Computed values

r2SCAN predicts that PtBi2 on SiGe(110) has an interfacial energy per unit area (γ_int) of 0.95 J/m^2.

r2SCAN gives diamond(110) with a W2B overlayer an interfacial energy per unit area (γ_int) of 4.65 J/m^2.

r2SCAN predicts that Be on SiGe(001) has an interfacial energy per unit area (γ_int) of 1.61 J/m^2.

r2SCAN predicts that Pd3B on Ge(001) has an interfacial energy per unit area (γ_int) of 0.26 J/m^2.

r2SCAN predicts that Si(110) with a Pt2Si overlayer, with Be segregated at the interface has an interfacial energy per unit area (γ_int) of 0.48 J/m^2.

r2SCAN predicts that ScRu on AlGaAs2(001) has an interfacial energy per unit area (γ_int) of -0.29 J/m^2.

r2SCAN gives TaRu on SiGe(001) an interfacial energy per unit area (γ_int) of 0.31 J/m^2.

r2SCAN predicts that MoP on Si(111) has an interfacial energy per unit area (γ_int) of 1.22 J/m^2.

r2SCAN predicts that Si(110) with a MoSi2 overlayer, with Er segregated at the interface has an interfacial energy per unit area (γ_int) of 1.21 J/m^2.

r2SCAN predicts that diamond(110) with a Ti3Pd5 overlayer has an interfacial energy per unit area (γ_int) of 3.35 J/m^2.

r2SCAN gives InP(110) with a Lu3Si5 overlayer an interfacial energy per unit area (γ_int) of -0.09 J/m^2.

r2SCAN gives GaN(000-1) with a ScNi2Ga overlayer an interfacial energy per unit area (γ_int) of 0.32 J/m^2.

r2SCAN predicts that PdSb2 on 3C-SiC(110) has an interfacial energy per unit area (γ_int) of 2.16 J/m^2.

r2SCAN predicts that Ga2AsSb(001) with a Ni2In3 overlayer has an interfacial energy per unit area (γ_int) of 0.69 J/m^2.

r2SCAN gives ZnTe(110) with a Mo3Si overlayer an interfacial energy per unit area (γ_int) of 1.90 J/m^2.

r2SCAN predicts that Au2Ga on InGaAs2(001) has an interfacial energy per unit area (γ_int) of 0.27 J/m^2.